First-principles data

crystal; space group; method; calculated band-gap energy [eV]
BiPS4; Ibca; HSE; 2.29
FLiO3S; C2/m; HSE; 8.18
Tl2PbAt4; Cmmm; r2SCAN+rVV10; 1.62
Ca2IrGa7 intermetallic; P-4m2; r²SCAN; 0.00
LiAgCuCl4; Imma; HSE; 1.93
SnTaS3 (tin tantalum sulfide); Pnma; HSE; 0.00
Hf2NbMn3 intermetallic; Amm2; r²SCAN; 0.00
Mg3Rh3Si8; F-43m; HSE; 0.00
C16H16N6; P21/c; r2SCAN+rVV10; 0.88
Cs2PbMnBr6 (cesium lead manganese bromide); P-3m1; HSE; 4.26
BrPoY; Pmmn; r2SCAN+rVV10; 1.12
V2CoNiIr2Al2; P-4m2; r²SCAN; 0.00
HfTi2Nb2 intermetallic; P21/m; r²SCAN; 0.00
CaP4Si2Sr; I-4; GW (G0W0 from r2SCAN); 2.31
CaClCsI2; P4/mmm; HSE; 4.99
Li2SbScSe4; P2/m; HSE; 1.70